Simulation summary

According to DFT-r2SCAN, low-cristobalite gallium phosphate has a density of 3.27 g/cm³, an energy above competing phases of 8 meV/atom and a cohesive energy of 5.24 eV/atom. When it is measured, the density is 3.26 g/cm³ (orthorhombic (pseudotetragonal), metastable modification, X-ray density).

At the DFT-r2SCAN level, MgFe₂P₂ in I4/mmm, No. 139 shows a magnetic moment of 0.00 μB/atom.

At the DFT-r2SCAN level, ordered Mg₀.₅Hg₀.₅CO₃ in R3̄, No. 148 shows a shear modulus of 34 GPa and a Young's modulus of 92 GPa.

At the r2SCAN+rVV10 level, Sr₂OsH₆ in Fm3̄m, No. 225 shows a density of 5.67 g/cm³, an energy above competing phases of -181 meV/atom and a cohesive energy of 3.64 eV/atom.

At the r2SCAN+rVV10 level, Ge₂PoI₂ in R3m, No. 160 shows a magnetic moment of 0.00 μB/atom.

At the DFT-HSE06 level, Cs2MgH4 in Pnma shows a calculated least direct gap of 4.88 eV.

According to DFT-r2SCAN, ScAcO₃ in Imma, No. 74 has a volume of 13.9 Å³/atom.

At the DD-r2SCANH with spin-orbit coupling level, RbCuS in Cmcm, No. 63 shows an excess of the least direct gap over the band gap by DD-r2SCANH of 0.17 eV.